* Cu2AuGeSe4 (I-42m): DFT (r2SCAN) 4p orbital population per Ge atom (occupied states) 2.2, 4p orbital population per Se atom (occupied states) 4.6, centroid of the occupied Se 4p PDOS (EF = 0) -3.60 eV
* CeRuB2 (Pnma, orthorhombic): DFT (r2SCAN) 2p orbital population per B atom (occupied states) 2.3, centroid of the occupied B 2p PDOS (EF = 0) -4.00 eV